Crystal  Space group  Method  Result
Tl3PaS4  I-43m, #217  r2SCAN+rVV10  density 7.17 g/cm³; energy above competing phases 209 meV/atom; cohesive energy 4.11 eV/atom
Cu2IO6  P42/mnm, #136  PBEsol+Gutzwiller  mass enhancement by the Gutzwiller approximation 1.25; electronic heat capacity coefficient γ by the Gutzwiller approximation, per formula unit 15.1 mJ/(mol K²); root-mean-square local moment along one axis by the Gutzwiller approximation, on the most magnetic site 0.95 μB
CsCrCl2F  I4/mcm, #140  r2SCAN+rVV10  calculated band gap 1.85 eV
Sc2Sb  P4/nmm, #129  r2SCAN+rVV10  density 5.09 g/cm³; energy above competing phases -31 meV/atom; cohesive energy 4.66 eV/atom; states at Fermi level 0.62 per eV per atom